compound & functional & remark & thermopower at 300 K [μV/K] \\
\hline
Ti-Zr-Al metallic glass (32 at.% Zr and 12 at.% Al, balance Ti) & r2SCAN meta-GGA & a learned potential made the glass; some cells are partly ordered; not converged & 2.3 \\